DFT results

trigonal PdAuAgSn2 intermetallic in No. 156 / r2SCAN / resistivity times mean free path, ρλ (along c): 21.77 10⁻¹⁶ Ω m²
rhombohedral Cu5In intermetallic in No. 155 / PBEsol / resistivity times mean free path, ρλ (along c): 7.446 10⁻¹⁶ Ω m²
rhombohedral Ta2V3Mo intermetallic in No. 166 / r2SCAN / resistivity times mean free path, ρλ (along c): 20.49 10⁻¹⁶ Ω m²
tetragonal SrSc2In3 intermetallic in No. 123, using the CaSc2In3 cell parameters / PBEsol / resistivity times mean free path, ρλ (along c): 55.93 10⁻¹⁶ Ω m²
tetragonal V3W2Al intermetallic in No. 123 / r2SCAN / resistivity times mean free path, ρλ (along c): 22.67 10⁻¹⁶ Ω m²
RuCoNiAl3 in P4mm / PBEsol / resistivity times mean free path, ρλ (along c): 25.93 10⁻¹⁶ Ω m² / Poisson's ratio (Hill average): 0.259 / longitudinal speed of sound in a polycrystal: 7.036 km/s / transverse speed of sound in a polycrystal: 4.016 km/s / elastic Debye temperature: 578.4 K
tetragonal Pt2IrCu3 intermetallic in No. 123 / r2SCAN / resistivity times mean free path, ρλ (along c): 10.25 10⁻¹⁶ Ω m²
hexagonal ScHf5 intermetallic in No. 189 / PBEsol / resistivity times mean free path, ρλ (along c): 19.75 10⁻¹⁶ Ω m²
WMoN in P4/nmm / PBEsol / resistivity times mean free path, ρλ (along c): 24.37 10⁻¹⁶ Ω m²
NbO-type tungsten mononitride, biaxially strained by -2% in the (001) plane / r2SCAN / resistivity times mean free path, ρλ (along c): 11.61 10⁻¹⁶ Ω m² / energy relative to the unstrained cell: 28.38 meV/atom / mean in-plane stress, positive in tension: -20.88 GPa
VTaSi in P4/nmm, on the lattice of HfTaSi / r2SCAN / resistivity times mean free path, ρλ (along c): 21.46 10⁻¹⁶ Ω m²
tetragonal barium ruthenium rhodium phosphide BaRuRhP2 in No. 119 / r2SCAN / resistivity times mean free path, ρλ (along c): 66.22 10⁻¹⁶ Ω m²
tetragonal ordered Hf1.5Zr0.5Rh in No. 123, using the Hf3TaRh2 cell parameters / PBEsol / resistivity times mean free path, ρλ (along c): 20.63 10⁻¹⁶ Ω m²
tetragonal PtNiCu2 intermetallic in No. 139 / r2SCAN+rVV10 / resistivity times mean free path, ρλ (along c): 9.691 10⁻¹⁶ Ω m² / energy relative to the P4/mmm structure: 5.12 meV/atom
rhombohedral WAu5 intermetallic in No. 155 / PBEsol (remark: doubtful: the cells may be in different spin or electronic states, so their differences needn't come from the stated change) / resistivity times mean free path, ρλ (along c): 10.26 10⁻¹⁶ Ω m²
tetragonal Hf4RhIn intermetallic in No. 123 / r2SCAN / resistivity times mean free path, ρλ (along c): 45.13 10⁻¹⁶ Ω m²
hexagonal TaIrNi intermetallic in No. 194 / r2SCAN / resistivity times mean free path, ρλ (along c): 16.82 10⁻¹⁶ Ω m²
trigonal calcium indium silicide CaIn2Si2 in No. 164 / r2SCAN / resistivity times mean free path, ρλ (along c): 101.9 10⁻¹⁶ Ω m²
hexagonal BaNi3Li2 intermetallic in No. 191 / r2SCAN / resistivity times mean free path, ρλ (along c): 35.11 10⁻¹⁶ Ω m²
AlB2-type MgB2 in P6/mmm / PBEsol / resistivity times mean free path, ρλ (along c): 10.59 10⁻¹⁶ Ω m²
tetragonal MgSc3Cu2 intermetallic in No. 123, using the MgSc3Ru2 cell parameters / r2SCAN / resistivity times mean free path, ρλ (along c): 15.39 10⁻¹⁶ Ω m²
Sc2NiZn3 in R-3m / r2SCAN / resistivity times mean free path, ρλ (along c): 11.46 10⁻¹⁶ Ω m²
hexagonal hafnium niobium nitride HfNbN2 in No. 187, 1:1 superlattice / r2SCAN / resistivity times mean free path, ρλ (along c): 8.705 10⁻¹⁶ Ω m²
tetragonal YGaAl2 intermetallic in No. 123 / r2SCAN / resistivity times mean free path, ρλ (along c): 11.42 10⁻¹⁶ Ω m²
tetragonal strontium nickel tin germanide SrNiSnGe2 in No. 107 / r2SCAN / resistivity times mean free path, ρλ (along c): 20.54 10⁻¹⁶ Ω m²
tetragonal strontium copper nitride Sr2CuN2 in No. 139 / r2SCAN / resistivity times mean free path, ρλ (along c): 27.62 10⁻¹⁶ Ω m²
rhombohedral SrAl intermetallic in No. 166 / r2SCAN / resistivity times mean free path, ρλ (along c): 100.1 10⁻¹⁶ Ω m²
tetragonal SrMgPd2Ga intermetallic in No. 119 / r2SCAN / resistivity times mean free path, ρλ (along c): 18.64 10⁻¹⁶ Ω m²
AgAl in I41/amd, on the lattice of AgIn / r2SCAN / resistivity times mean free path, ρλ (along c): 9.145 10⁻¹⁶ Ω m²
tetragonal rhodium copper indium boride Rh2CuInB in No. 123 / r2SCAN / resistivity times mean free path, ρλ (along c): 10.39 10⁻¹⁶ Ω m²
tetragonal CaAg3Ga intermetallic in No. 107 / r2SCAN / resistivity times mean free path, ρλ (along c): 12.84 10⁻¹⁶ Ω m²
hexagonal hafnium copper germanide HfCuGe in No. 194 / PBEsol / resistivity times mean free path, ρλ (along c): 10.37 10⁻¹⁶ Ω m²